First-principles data

Q: What does MACE-MPA-0 (machine-learned potential) give for the Pt-Ag compound Pt2Ag (P-3m1)?
A: The volume is 16 Å³ per atom.

Task: estimate the DFT (PBEsol) result for Cd substituting for Au (next to 10 Au and 2 Sc) in ScAu5 (P-62m) (1 in 30).
Answer: density of states within about 0.4 eV of the Fermi level 0.493 states/eV per atom